Computed values

cubic barium zirconate | GGA-PBEsol | lowest optical phonon frequency at Γ (imaginary shown as negative) 88.81 1/cm | orientationally averaged electronic relative permittivity ε$_r$,∞ 4.934 | mean long-wavelength refractive index 2.221 | birefringence (n$_e$ − n$_o$) 0.000; vs experimental value: electronic permittivity 4
WPtNi [P4/nmm] | r²SCAN | lowest optical phonon frequency at Γ (imaginary shown as negative) 51.33 1/cm